Relaxed structures from a DFT study of the reaction Hf-N-H* + TiCl4 → Hf-N-TiCl3* + HCl (next cycle's ligand exchange; following N-H* + HfCl4 → N-HfCl3* + HCl and then N-HfCl3* + NH3 → N-HfCl2(NH2)* + HCl and then N-HfCl2(NH2)* + NH3 → N-HfCl(NH2)2* + HCl and then N-HfCl(NH2)2* + NH3 → N-Hf(NH2)3* + HCl; the grafted Hf is bonded to one N and two NH2 of the surface) on β-Si3N4(0001) with 6.0 NH2 and 6.0 NH per nm²

They can include metastable forms and reference structures, such as a clean host or a free molecule. Learned potentials proposed many of the starting structures, and made any amorphous part.

A slab (Cl3H49HfN72Si45Ti), relaxed in r2SCAN+rVV10 with the first 60 atoms held:
171
Lattice="13.1581 0 0 -6.5791 11.3953 0 0 0 27.5" pbc="T T F"
H 10.907 0.976 6
H 6.859 1.361 6
H 1.971 1.461 6
H 4.328 4.775 6
H 0.28 5.159 6
H 8.55 5.26 6
H -2.251 8.573 6
H 6.859 8.958 6
H 1.971 9.058 6
H 4.546 1.866 6.36
H -0.657 2.727 6.36
H 9.268 3.005 6.359
H -2.033 5.664 6.36
H 5.922 6.525 6.36
H 2.69 6.803 6.359
H 4.546 9.463 6.36
H -0.657 10.323 6.36
H -3.89 10.602 6.359
N 8.772 0 7.197
Si 10.487 0.212 7.197
Si 7.731 1.378 7.197
Si 1.52 2.207 7.197
N -0.203 2.392 7.197
N 4.609 2.426 7.197
N 8.752 2.779 7.197
N 2.193 3.798 7.197
Si 3.908 4.011 7.197
Si 1.152 5.177 7.197
Si 8.099 6.006 7.197
N -1.97 6.225 7.197
N 6.376 6.19 7.197
N 2.173 6.577 7.197
N -4.386 7.597 7.197
Si -2.672 7.809 7.197
Si 7.731 8.975 7.197
Si 1.52 9.804 7.197
N -0.203 9.989 7.197
N 4.609 10.023 7.197
N -4.406 10.375 7.197
N 4.386 0 8.649
N 10.985 1.02 8.649
N 1.97 1.372 8.649
N 6.782 1.406 8.649
Si 5.059 1.591 8.649
Si -1.152 2.42 8.649
Si 9.251 3.586 8.649
N -2.193 3.798 8.649
N 4.406 4.818 8.649
N 0.203 5.205 8.649
N 8.549 5.171 8.649
Si -1.52 5.39 8.649
Si 5.427 6.218 8.649
Si 2.672 7.384 8.649
N 4.386 7.597 8.649
N -2.173 8.617 8.649
N 1.97 8.969 8.649
N 6.782 9.003 8.649
Si 5.059 9.188 8.649
Si -1.152 10.017 8.649
Si -3.908 11.183 8.649
N 8.777 0.006 10.114
Si 10.499 0.205 10.103
Si 7.74 1.39 10.095
Si 1.509 2.209 10.108
N -0.218 2.402 10.1
N 4.616 2.415 10.095
N 8.759 2.795 10.103
N 2.191 3.799 10.126
Si 3.911 4.001 10.105
Si 1.155 5.186 10.104
Si 8.084 6.003 10.101
N -1.958 6.22 10.103
N 6.36 6.177 10.096
N 2.184 6.581 10.091
N -4.384 7.591 10.118
Si -2.669 7.805 10.096
Si 7.734 8.976 10.097
Si 1.51 9.811 10.08
N -0.215 9.994 10.097
N 4.618 10.011 10.096
N -4.403 10.383 10.099
N 6.787 1.401 11.548
Si 2.674 7.389 11.549
N -2.198 8.64 11.543
N 2.001 8.974 11.506
N 6.782 8.954 11.534
Si 5.074 9.16 11.543
N 4.377 0.006 11.632
N 11.003 1.014 11.554
N 1.961 1.387 11.573
Si 5.065 1.583 11.551
Si -1.16 2.428 11.567
Si 9.241 3.603 11.571
N 4.416 4.783 11.565
N 0.214 5.232 11.562
N 8.533 5.177 11.559
Si -1.502 5.411 11.577
Si 5.419 6.187 11.562
N 4.388 7.576 11.647
Si -1.146 10.026 11.579
Si -3.92 11.194 11.56
N -2.199 3.819 11.676
N 6.42 6.193 12.947
Si 1.525 9.825 12.917
N 4.602 10.046 12.924
N -4.468 10.349 12.947
Si 10.51 0.218 13.012
Si 7.746 1.321 12.978
Si 1.523 2.233 13.027
N 4.581 2.444 12.956
N -0.169 2.451 12.96
N 8.727 2.723 12.958
Si 3.903 4.025 13.046
Si 1.147 5.177 13.028
Si 8.113 6.011 13.016
N -1.997 6.308 12.972
N 2.16 6.556 12.951
Si -2.707 7.858 12.981
Si 7.693 8.963 13.01
N -0.16 9.996 12.952
N 2.198 3.814 13.146
N 8.757 7.607 13.14
N 2.23 11.383 13.083
H 9.492 2.652 13.633
H -0.484 3.172 13.614
H -2.444 5.675 13.639
H 6.048 6.828 13.649
H 4.294 1.801 13.688
H 2.901 6.526 13.651
H 4.47 9.446 13.729
H -4.711 11.036 13.679
H -3.018 9.643 14.237
N 10.896 1.089 14.447
N 1.849 1.293 14.45
N 0.141 5.077 14.426
N 8.714 5.211 14.423
N -2.322 8.895 14.394
N 6.743 8.904 14.446
N 6.81 1.141 14.469
H 11.861 1.377 14.541
H 6.037 1.798 14.522
N 4.327 4.895 14.452
H -0.514 5.84 14.529
H 1.647 8.1 14.505
N 1.779 9.108 14.474
H 8.428 4.255 14.572
H 5.28 5.122 14.677
H 6.194 9.701 14.731
H 2.79 1.093 14.785
H 2.625 9.344 14.99
Hf -0.496 10.172 15.039
H 1.275 1.562 15.239
H -2.628 8.415 15.238
H 7.205 8.501 15.249
H 10.582 0.629 15.295
H 7.422 1.342 15.256
H 3.722 4.882 15.26
H 0.678 4.988 15.283
H 8.656 5.744 15.28
N -2.099 11.392 15.676
H -2.897 10.963 16.138
H 4.693 0.827 16.221
H -0.712 7.607 16.394
N -0.332 8.549 16.391
Cl 2.125 6.678 16.809
N 0.787 10.767 16.799
H 1.627 11.334 16.795
Cl 3.551 9.697 16.997
Ti 1.275 8.792 17.292
H 0.185 11.103 17.547
Cl 0.839 8.727 19.461

A slab (Cl3H49HfN72Si45Ti), relaxed in r2SCAN+rVV10 with the first 60 atoms held:
171
Lattice="13.1581 0 0 -6.5791 11.3953 0 0 0 27.5" pbc="T T F"
H 10.907 0.976 6
H 6.859 1.361 6
H 1.971 1.461 6
H 4.328 4.775 6
H 0.28 5.159 6
H 8.55 5.26 6
H -2.251 8.573 6
H 6.859 8.958 6
H 1.971 9.058 6
H 4.546 1.866 6.36
H -0.657 2.727 6.36
H 9.268 3.005 6.359
H -2.033 5.664 6.36
H 5.922 6.525 6.36
H 2.69 6.803 6.359
H 4.546 9.463 6.36
H -0.657 10.323 6.36
H -3.89 10.602 6.359
N 8.772 0 7.197
Si 10.487 0.212 7.197
Si 7.731 1.378 7.197
Si 1.52 2.207 7.197
N -0.203 2.392 7.197
N 4.609 2.426 7.197
N 8.752 2.779 7.197
N 2.193 3.798 7.197
Si 3.908 4.011 7.197
Si 1.152 5.177 7.197
Si 8.099 6.006 7.197
N -1.97 6.225 7.197
N 6.376 6.19 7.197
N 2.173 6.577 7.197
N -4.386 7.597 7.197
Si -2.672 7.809 7.197
Si 7.731 8.975 7.197
Si 1.52 9.804 7.197
N -0.203 9.989 7.197
N 4.609 10.023 7.197
N -4.406 10.375 7.197
N 4.386 0 8.649
N 10.985 1.02 8.649
N 1.97 1.372 8.649
N 6.782 1.406 8.649
Si 5.059 1.591 8.649
Si -1.152 2.42 8.649
Si 9.251 3.586 8.649
N -2.193 3.798 8.649
N 4.406 4.818 8.649
N 0.203 5.205 8.649
N 8.549 5.171 8.649
Si -1.52 5.39 8.649
Si 5.427 6.218 8.649
Si 2.672 7.384 8.649
N 4.386 7.597 8.649
N -2.173 8.617 8.649
N 1.97 8.969 8.649
N 6.782 9.003 8.649
Si 5.059 9.188 8.649
Si -1.152 10.017 8.649
Si -3.908 11.183 8.649
N 8.777 0.006 10.115
Si 10.499 0.205 10.103
Si 7.74 1.39 10.095
Si 1.509 2.209 10.108
N -0.218 2.402 10.1
N 4.616 2.415 10.096
N 8.759 2.795 10.103
N 2.191 3.799 10.125
Si 3.911 4.001 10.105
Si 1.155 5.186 10.104
Si 8.084 6.003 10.101
N -1.96 6.22 10.103
N 6.36 6.177 10.096
N 2.184 6.58 10.091
N 8.774 7.591 10.118
Si -2.669 7.805 10.095
Si 7.734 8.976 10.097
Si 1.51 9.811 10.08
N -0.215 9.996 10.097
N 4.618 10.011 10.096
N -4.403 10.383 10.099
N 6.787 1.4 11.549
Si 2.674 7.389 11.548
N -2.198 8.64 11.543
N 2.001 8.974 11.506
N 6.782 8.954 11.534
Si 5.075 9.159 11.543
N 4.377 0.006 11.632
N 11.003 1.014 11.553
N 1.961 1.387 11.573
Si 5.065 1.583 11.552
Si -1.16 2.428 11.567
Si 9.24 3.603 11.571
N 4.415 4.783 11.565
N 0.213 5.232 11.562
N 8.533 5.177 11.559
Si -1.503 5.411 11.576
Si 5.419 6.187 11.562
N 4.388 7.576 11.647
Si -1.146 10.026 11.579
Si -3.92 11.194 11.56
N -2.199 3.819 11.676
N 6.42 6.192 12.947
Si 1.524 9.825 12.917
N 4.602 10.046 12.924
N -4.468 10.349 12.947
Si 10.51 0.218 13.012
Si 7.746 1.321 12.978
Si 1.523 2.233 13.027
N 4.581 2.445 12.957
N -0.169 2.451 12.96
N 8.726 2.723 12.959
Si 3.902 4.025 13.046
Si 1.147 5.177 13.028
Si 8.113 6.011 13.016
N -1.997 6.308 12.972
N 2.16 6.557 12.951
Si -2.707 7.858 12.98
Si 7.694 8.963 13.009
N -0.16 9.996 12.952
N 2.198 3.815 13.145
N 8.757 7.607 13.139
N 2.23 11.383 13.082
H 9.491 2.653 13.633
H -0.485 3.171 13.614
H -2.444 5.675 13.638
H 6.048 6.828 13.649
H 4.297 1.801 13.69
H 2.9 6.527 13.651
H 4.468 9.445 13.728
H -4.711 11.036 13.68
H -3.018 9.643 14.236
N 10.896 1.089 14.447
N 1.849 1.294 14.449
N 0.141 5.077 14.426
N 8.715 5.211 14.423
N -2.322 8.894 14.393
N 6.743 8.904 14.445
N 6.812 1.139 14.471
H 11.86 1.376 14.543
H 6.039 1.796 14.528
N 4.326 4.896 14.452
H -0.514 5.84 14.528
H 1.649 8.103 14.509
N 1.778 9.111 14.475
H 8.428 4.256 14.574
H 5.279 5.122 14.678
H 6.194 9.702 14.729
H 2.791 1.096 14.785
H 2.621 9.351 14.995
Hf -0.497 10.17 15.039
H 1.275 1.564 15.239
H -2.629 8.415 15.238
H 7.204 8.502 15.249
H 10.579 0.63 15.295
H 7.426 1.338 15.256
H 3.72 4.882 15.259
H 0.678 4.989 15.282
H 8.665 5.746 15.279
N -2.1 11.391 15.675
H -2.902 10.963 16.129
H 4.69 0.823 16.223
H -0.701 7.597 16.375
N -0.336 8.546 16.391
Cl 2.12 6.678 16.812
N 0.777 10.764 16.806
H 1.617 11.331 16.81
Cl 3.539 9.7 17.009
Ti 1.266 8.79 17.3
H 0.168 11.099 17.549
Cl 0.824 8.719 19.468

A slab (Cl3H49HfN72Si45Ti), relaxed in r2SCAN+rVV10 with the first 60 atoms held:
171
Lattice="13.1581 0 0 -6.5791 11.3953 0 0 0 27.5" pbc="T T F"
H 10.907 0.976 6
H 6.859 1.361 6
H 1.971 1.461 6
H 4.328 4.775 6
H 0.28 5.159 6
H 8.55 5.26 6
H -2.251 8.573 6
H 6.859 8.958 6
H 1.971 9.058 6
H 4.546 1.866 6.36
H -0.657 2.727 6.36
H 9.268 3.005 6.359
H -2.033 5.664 6.36
H 5.922 6.525 6.36
H 2.69 6.803 6.359
H 4.546 9.463 6.36
H -0.657 10.323 6.36
H -3.89 10.602 6.359
N 8.772 0 7.197
Si 10.487 0.212 7.197
Si 7.731 1.378 7.197
Si 1.52 2.207 7.197
N -0.203 2.392 7.197
N 4.609 2.426 7.197
N 8.752 2.779 7.197
N 2.193 3.798 7.197
Si 3.908 4.011 7.197
Si 1.152 5.177 7.197
Si 8.099 6.006 7.197
N -1.97 6.225 7.197
N 6.376 6.19 7.197
N 2.173 6.577 7.197
N -4.386 7.597 7.197
Si -2.672 7.809 7.197
Si 7.731 8.975 7.197
Si 1.52 9.804 7.197
N -0.203 9.989 7.197
N 4.609 10.023 7.197
N -4.406 10.375 7.197
N 4.386 0 8.649
N 10.985 1.02 8.649
N 1.97 1.372 8.649
N 6.782 1.406 8.649
Si 5.059 1.591 8.649
Si -1.152 2.42 8.649
Si 9.251 3.586 8.649
N -2.193 3.798 8.649
N 4.406 4.818 8.649
N 0.203 5.205 8.649
N 8.549 5.171 8.649
Si -1.52 5.39 8.649
Si 5.427 6.218 8.649
Si 2.672 7.384 8.649
N 4.386 7.597 8.649
N -2.173 8.617 8.649
N 1.97 8.969 8.649
N 6.782 9.003 8.649
Si 5.059 9.188 8.649
Si -1.152 10.017 8.649
Si -3.908 11.183 8.649
N 8.774 0.002 10.116
Si 10.495 0.201 10.101
Si 7.739 1.388 10.094
Si 1.505 2.212 10.101
N -0.22 2.401 10.095
N 4.616 2.414 10.095
N 8.756 2.793 10.099
N 2.192 3.8 10.127
Si 3.913 4 10.105
Si 1.156 5.187 10.104
Si 8.087 6.004 10.103
N -1.958 6.217 10.099
N 6.362 6.184 10.096
N 2.187 6.58 10.09
N -4.38 7.593 10.125
Si -2.661 7.805 10.101
Si 7.739 8.979 10.101
Si 1.504 9.808 10.084
N -0.221 9.996 10.104
N 4.621 10.01 10.099
N -4.402 10.387 10.097
N 10.994 1.009 11.55
N 6.788 1.403 11.547
Si 2.68 7.389 11.546
N 1.989 8.967 11.511
Si -3.915 11.205 11.549
N 4.377 0.009 11.648
N 1.954 1.387 11.559
Si 5.067 1.587 11.555
Si -1.169 2.419 11.554
Si 9.235 3.597 11.569
N 4.418 4.785 11.563
N 0.214 5.222 11.562
N 8.53 5.173 11.56
Si -1.505 5.395 11.565
Si 5.42 6.191 11.561
N 4.396 7.585 11.649
N -2.177 8.625 11.554
N 6.8 8.988 11.552
Si 5.084 9.171 11.552
Si -1.143 10.025 11.599
N 10.955 3.808 11.662
N -0.169 2.434 12.936
N 6.422 6.197 12.945
N 2.18 6.527 12.934
Si 1.518 9.815 12.929
N 4.612 10.056 12.935
N -4.437 10.332 12.924
Si 10.508 0.224 13.019
Si 7.744 1.313 12.979
Si 1.521 2.225 13.014
N 4.576 2.442 12.96
N 8.728 2.713 12.954
Si 3.909 4.026 13.046
Si 1.15 5.162 13.026
Si 8.113 6.005 13.021
N -2.013 6.278 12.953
Si -2.707 7.839 12.986
Si 7.706 8.964 13.03
N -0.16 10.032 12.977
N 2.228 11.371 13.105
N 2.203 3.799 13.169
N 8.757 7.601 13.155
H 4.152 1.807 13.634
H 9.496 2.64 13.626
H -0.494 3.114 13.624
H -2.477 5.644 13.609
H 2.919 6.502 13.637
H 6.042 6.819 13.654
H 4.488 9.462 13.746
H -4.004 10.676 13.769
N 10.885 1.125 14.435
N 6.775 1.167 14.447
N 4.334 4.9 14.449
N 0.15 5.084 14.428
N 8.71 5.197 14.424
H 1.639 7.999 14.396
N 1.775 9.006 14.447
N 1.993 1.38 14.465
H 5.979 1.801 14.45
H -0.571 5.79 14.481
N -2.179 8.658 14.475
N 6.779 8.914 14.475
H 11.849 1.404 14.554
H 8.423 4.241 14.577
H 1.359 0.64 14.743
H 5.288 5.116 14.679
H 6.18 9.666 14.778
H 2.678 9.171 14.887
H -2.967 9.068 14.97
H -1.841 7.938 15.108
Hf -0.464 10.282 15.085
H 2.09 2.023 15.243
H 3.719 4.943 15.247
H 10.545 0.679 15.282
H 7.35 1.401 15.252
H 0.674 5.057 15.296
H 8.682 5.731 15.281
H 7.18 8.435 15.267
H 3.607 0.134 15.396
N -2.12 11.203 15.842
H -0.153 7.595 16.389
N -0.213 8.591 16.571
N 0.876 10.825 16.647
H 4.57 0.347 16.694
Cl 3.881 9.923 16.745
Cl 2.286 6.931 16.762
H 7.959 0.271 16.918
Ti 1.665 9.251 17.225
H -0.85 8.729 17.353
Cl 1.533 9.309 19.433

A slab (Cl4H50HfN72Si45Ti), relaxed in r2SCAN+rVV10 with the first 60 atoms held:
173
Lattice="13.1581 0 0 -6.5791 11.3953 0 0 0 27.5" pbc="T T F"
H 10.907 0.976 6
H 6.859 1.361 6
H 1.971 1.461 6
H 4.328 4.775 6
H 0.28 5.159 6
H 8.55 5.26 6
H -2.251 8.573 6
H 6.859 8.958 6
H 1.971 9.058 6
H 4.546 1.866 6.36
H -0.657 2.727 6.36
H 9.268 3.005 6.359
H -2.033 5.664 6.36
H 5.922 6.525 6.36
H 2.69 6.803 6.359
H 4.546 9.463 6.36
H -0.657 10.323 6.36
H -3.89 10.602 6.359
N 8.772 0 7.197
Si 10.487 0.212 7.197
Si 7.731 1.378 7.197
Si 1.52 2.207 7.197
N -0.203 2.392 7.197
N 4.609 2.426 7.197
N 8.752 2.779 7.197
N 2.193 3.798 7.197
Si 3.908 4.011 7.197
Si 1.152 5.177 7.197
Si 8.099 6.006 7.197
N -1.97 6.225 7.197
N 6.376 6.19 7.197
N 2.173 6.577 7.197
N -4.386 7.597 7.197
Si -2.672 7.809 7.197
Si 7.731 8.975 7.197
Si 1.52 9.804 7.197
N -0.203 9.989 7.197
N 4.609 10.023 7.197
N -4.406 10.375 7.197
N 4.386 0 8.649
N 10.985 1.02 8.649
N 1.97 1.372 8.649
N 6.782 1.406 8.649
Si 5.059 1.591 8.649
Si -1.152 2.42 8.649
Si 9.251 3.586 8.649
N -2.193 3.798 8.649
N 4.406 4.818 8.649
N 0.203 5.205 8.649
N 8.549 5.171 8.649
Si -1.52 5.39 8.649
Si 5.427 6.218 8.649
Si 2.672 7.384 8.649
N 4.386 7.597 8.649
N -2.173 8.617 8.649
N 1.97 8.969 8.649
N 6.782 9.003 8.649
Si 5.059 9.188 8.649
Si -1.152 10.017 8.649
Si -3.908 11.183 8.649
N 8.772 0.006 10.116
Si 10.493 0.205 10.099
Si 7.736 1.391 10.099
Si 1.507 2.216 10.1
N -0.22 2.405 10.095
N 4.618 2.413 10.097
N 8.754 2.796 10.105
N 2.193 3.804 10.118
Si 3.913 4 10.103
Si 1.156 5.189 10.106
Si 8.086 6.003 10.103
N -1.958 6.215 10.102
N 6.362 6.182 10.094
N 2.183 6.587 10.095
N -4.383 7.59 10.111
Si -2.667 7.8 10.091
Si 7.738 8.975 10.099
Si 1.51 9.811 10.084
N -0.216 9.992 10.103
N 4.617 10.013 10.097
N -4.405 10.387 10.1
N 10.986 1.02 11.545
N -2.195 8.628 11.533
N 2.016 8.984 11.515
N 6.791 8.962 11.542
Si 5.082 9.167 11.543
N 1.962 1.403 11.556
N 6.784 1.395 11.558
Si 5.061 1.579 11.557
Si -1.17 2.426 11.554
Si 9.231 3.603 11.577
N 4.422 4.789 11.56
N 0.219 5.228 11.564
N 8.524 5.174 11.562
Si -1.5 5.402 11.576
Si 5.426 6.194 11.559
Si 2.681 7.395 11.551
N 4.395 7.581 11.646
Si -1.146 10.009 11.588
Si -3.926 11.212 11.554
N 10.952 3.814 11.673
N -2.202 11.393 11.653
N -0.174 2.423 12.939
Si 1.537 9.83 12.927
N 4.615 10.06 12.923
N -4.493 10.37 12.931
Si 10.517 0.225 13.009
Si 7.733 1.317 12.997
Si 1.52 2.246 13.014
N 4.561 2.432 12.964
N 8.707 2.726 12.969
Si 3.903 4.026 13.028
Si 1.146 5.189 13.037
Si 8.113 6.008 13.026
N 6.416 6.192 12.951
N -1.982 6.301 12.96
N 2.162 6.573 12.961
Si -2.71 7.832 12.963
Si 7.699 8.965 13.021
N -0.151 9.953 12.964
N 2.2 3.824 13.134
N 8.754 7.603 13.118
N 2.235 11.39 13.103
H 4.065 1.791 13.584
H 9.468 2.688 13.648
H -0.524 3.081 13.635
H 2.929 6.491 13.631
H -2.318 5.676 13.691
H 6.041 6.818 13.661
H 4.718 9.514 13.769
H -4.333 10.917 13.773
H -2.955 9.66 14.183
N -2.335 8.862 14.348
N 10.915 1.092 14.443
N 2.034 1.443 14.442
H 5.933 1.718 14.406
N 4.321 4.917 14.444
N 8.7 5.231 14.445
N 6.757 1.116 14.469
N 0.177 5.102 14.457
N 6.765 8.922 14.478
N 1.77 9.144 14.529
H 11.882 1.32 14.626
H 5.302 5.078 14.622
H 1.662 8.132 14.56
H 8.38 4.299 14.655
H -0.296 5.946 14.76
H 6.432 9.82 14.811
H 1.41 0.793 14.91
H 2.621 9.405 15.01
Hf -0.5 9.927 15.057
H 2.408 2.032 15.178
H 0.65 4.675 15.243
H -2.74 8.455 15.2
H 7.297 8.522 15.245
H 10.455 0.786 15.289
H 7.292 1.473 15.258
H 3.861 4.586 15.284
H 8.735 5.807 15.276
H 4.611 0.664 15.811
N -2.09 11.052 15.929
N -0.339 8.12 16.058
H 0.491 7.783 16.528
H -1.14 7.767 16.575
N 0.616 10.706 17.017
Cl -5.558 11.157 17.01
H 7.468 0.283 17.121
Cl -3.579 8.643 17.261
H 1.417 10.145 17.286
Ti -3.241 11.006 17.367
Cl 3.373 1.965 17.552
H -0.095 10.555 17.742
Cl -1.956 10.751 19.226

A slab (Cl4H50HfN72Si45Ti), relaxed in r2SCAN+rVV10 with the first 60 atoms held:
173
Lattice="13.1581 0 0 -6.5791 11.3953 0 0 0 27.5" pbc="T T F"
H 10.907 0.976 6
H 6.859 1.361 6
H 1.971 1.461 6
H 4.328 4.775 6
H 0.28 5.159 6
H 8.55 5.26 6
H -2.251 8.573 6
H 6.859 8.958 6
H 1.971 9.058 6
H 4.546 1.866 6.36
H -0.657 2.727 6.36
H 9.268 3.005 6.359
H -2.033 5.664 6.36
H 5.922 6.525 6.36
H 2.69 6.803 6.359
H 4.546 9.463 6.36
H -0.657 10.323 6.36
H -3.89 10.602 6.359
N 8.772 0 7.197
Si 10.487 0.212 7.197
Si 7.731 1.378 7.197
Si 1.52 2.207 7.197
N -0.203 2.392 7.197
N 4.609 2.426 7.197
N 8.752 2.779 7.197
N 2.193 3.798 7.197
Si 3.908 4.011 7.197
Si 1.152 5.177 7.197
Si 8.099 6.006 7.197
N -1.97 6.225 7.197
N 6.376 6.19 7.197
N 2.173 6.577 7.197
N -4.386 7.597 7.197
Si -2.672 7.809 7.197
Si 7.731 8.975 7.197
Si 1.52 9.804 7.197
N -0.203 9.989 7.197
N 4.609 10.023 7.197
N -4.406 10.375 7.197
N 4.386 0 8.649
N 10.985 1.02 8.649
N 1.97 1.372 8.649
N 6.782 1.406 8.649
Si 5.059 1.591 8.649
Si -1.152 2.42 8.649
Si 9.251 3.586 8.649
N -2.193 3.798 8.649
N 4.406 4.818 8.649
N 0.203 5.205 8.649
N 8.549 5.171 8.649
Si -1.52 5.39 8.649
Si 5.427 6.218 8.649
Si 2.672 7.384 8.649
N 4.386 7.597 8.649
N -2.173 8.617 8.649
N 1.97 8.969 8.649
N 6.782 9.003 8.649
Si 5.059 9.188 8.649
Si -1.152 10.017 8.649
Si -3.908 11.183 8.649
Si 10.488 0.203 10.098
Si 7.739 1.389 10.097
Si 1.507 2.207 10.103
N -0.22 2.392 10.095
N 4.618 2.414 10.094
N 8.761 2.791 10.096
N 2.189 3.799 10.118
Si 3.908 3.997 10.099
Si 1.157 5.187 10.103
Si 8.084 6.006 10.1
N -1.958 6.218 10.1
N 6.359 6.186 10.095
N 2.18 6.589 10.096
N -4.383 7.594 10.116
Si -2.665 7.804 10.096
Si 7.737 8.98 10.099
Si 1.501 9.806 10.087
N -0.225 9.985 10.123
N 4.612 10.011 10.095
N -4.396 10.383 10.101
N 2.19 11.394 10.116
N 10.971 1.013 11.548
N 1.988 8.981 11.528
N 6.783 8.975 11.54
Si 5.072 9.174 11.544
N 1.961 1.386 11.554
N 6.797 1.408 11.552
Si 5.073 1.584 11.553
Si -1.167 2.408 11.554
Si 9.252 3.608 11.553
N -2.189 3.808 11.65
N 4.401 4.799 11.552
N 0.218 5.23 11.559
N 8.524 5.17 11.552
Si -1.498 5.394 11.564
Si 5.413 6.196 11.555
Si 2.671 7.394 11.554
N -2.193 8.617 11.557
Si -1.149 10.005 11.627
Si -3.912 11.203 11.559
N 4.39 0 11.656
N 4.385 7.587 11.653
N -0.17 2.394 12.938
N 4.55 2.45 12.93
N 8.759 2.752 12.947
Si 1.518 9.848 12.937
N 4.58 10.066 12.92
N -4.453 10.335 12.93
Si 10.48 0.233 13.016
Si 7.735 1.395 13.011
Si 1.527 2.219 13.022
Si 3.892 4.023 13.016
Si 1.136 5.16 13.03
Si 8.092 5.985 13.02
N 6.397 6.176 12.95
N -2.002 6.27 12.953
N 2.167 6.545 12.965
Si -2.743 7.796 12.961
Si 7.696 8.962 13.014
N -0.178 9.938 13.05
N 8.768 0.013 13.133
N 2.191 3.807 13.135
N 8.723 7.581 13.109
H 4.202 1.818 13.646
H 9.516 2.708 13.627
H -0.52 3.049 13.636
H 2.963 6.408 13.595
H -2.377 5.635 13.658
H 6.041 6.823 13.651
H 4.607 9.495 13.754
H -4.287 10.883 13.772
H 1.813 7.979 14.272
H 6.017 0.887 14.44
N 10.889 1.095 14.444
N 2.02 1.397 14.442
N 4.299 4.914 14.439
N 0.153 5.044 14.435
N 8.687 5.217 14.442
N -2.346 8.69 14.429
H -2.899 9.548 14.379
N 6.823 1.504 14.479
N 6.74 8.922 14.456
N 1.787 8.99 14.454
H 6.427 2.432 14.592
H 8.418 4.266 14.642
H 5.276 5.105 14.61
H 11.848 1.313 14.662
H -0.413 5.83 14.724
H 6.352 9.811 14.745
H 1.392 0.759 14.915
H 2.589 9.24 15.017
H 2.488 1.923 15.173
H 0.614 4.625 15.232
H -2.74 8.203 15.241
H 7.27 8.572 15.248
Hf -0.405 9.493 15.153
H 10.34 0.922 15.273
H 3.856 4.563 15.279
H 8.68 5.783 15.28
N -1.792 10.915 15.931
H 5.089 0.496 15.998
H 7.54 0.376 16.106
H 0.664 7.154 16.215
N -0.115 7.796 16.226
N 0.876 10.857 16.567
H 1.798 10.534 16.838
H -0.759 7.526 16.962
Cl -5.217 10.913 17.018
Cl 3.569 1.92 17.383
Ti -2.914 10.951 17.399
H 0.344 10.993 17.429
Cl -3.076 8.586 17.521
Cl -1.527 10.975 19.192
